Computed values

| formula | space group | theory | heat of formation [eV per atom] |
|---|---|---|---|
| ThIr$_{2}$Ge$_{2}$ (thorium iridium germanide) | I4/mmm | r²SCAN | -0.8 |
| PdBiSb (palladium bismuth antimonide) | P2$_{1}$3 | r²SCAN | -0.3 |
| intermetallic LiCuSn | F-43m | GGA-PBEsol | -0.1 |
| Y3Ni2 | R-3 | r²SCAN | -0.3 |
| Ca$_{6}$SnN$_{2}$Se | P4/mmm | r²SCAN | -1.2 |
| L21 Cu$_{2}$HfAl | - | r²SCAN | -0.4 |
| HgBe2S3 | Cmc21 | HSE | -0.8 |
| BaZnB$_{2}$O$_{5}$ | C2 | r2SCAN+rVV10 | -2.6 |
| FeRh3 | I4/mmm | r²SCAN | -0.1 |
| NaLuSeS | R3m | r²SCAN | -2.0 |
| YAuO$_{3}$ (yttrium gold oxide) | Pnma | r²SCAN | -2.0 |
| LaPdH4 | P-6 | r2SCAN+rVV10 | -0.4 |
| Zr$_{2}$MoC$_{2}$P | R3m | r²SCAN | -0.9 |
| Zn$_{5}$Sb$_{2}$Br$_{4}$ | P31m | r2SCAN+rVV10 | -0.5 |
| K$_{3}$Na$_{5}$Ti$_{4}$O$_{12}$ (potassium sodium titanium oxide) | P1 | r2SCAN+rVV10 | -2.7 |
| intermetallic WAl$_{5}$ | P6$_{3}$22 | r²SCAN | -0.2 |
| BaSbO$_{3}$ | Pm-3m | r²SCAN | -2.2 |
| ZrSn$_{2}$S$_{6}$ (zirconium tin sulfide) | P-31m | r²SCAN | -0.9 |
| YSeF | Pnma | r2SCAN+D4 | -3.2 |
| LaNiSb (lanthanum nickel antimonide) | P6$_{3}$/mmc | r2SCAN+rVV10 | -1.0 |
| Bi$_{5}$O$_{4}$S$_{2}$Cl$_{3}$ | I4mm | r2SCAN+rVV10 | -1.2 |
| LiCaIrH6 | R3m | r²SCAN | -0.5 |
| Y$_{3}$AsS$_{2}$ | R-3m | r²SCAN | -2.1 |
| C15 Au$_{2}$Bi | - | r²SCAN | 0.0 |
| Sr$_{2}$HgWO$_{6}$ (strontium mercury tungsten oxide) | Fm-3m | HSE | -2.1 |
| TiGaAl2 | I4/mmm | r²SCAN | -0.4 |
| ZnC2N3 | C2/m | r2SCAN+rVV10 | 0.3 |
| intermetallic Hg$_{4}$In$_{4}$Pb$_{9}$ | I4/m | r²SCAN | 0.0 |
| LiTaF$_{6}$ (lithium tantalum fluoride) | R-3 | r²SCAN | -3.5 |
| AgCuSe (silver copper selenide) | P4/nmm | r²SCAN | -0.1 |
| Si$_{8}$BAs | I-4 | r²SCAN | 0.0 |
| Ca$_{4}$Mg$_{2}$N$_{3}$ (calcium magnesium nitride) | P-3m1 | r²SCAN | -0.8 |